Computed values

W at the (11-21)[1-100] symmetric tilt grain boundary of hcp Ru (one solute per 0.84 nm² of boundary area) was studied in PBEsol (remark: the same calculation in r2SCAN missed its lab check), where its impurity segregation energy from substitutional solution in bulk ruthenium, energetically most favourable site (negative if bound) equals -0.17 eV.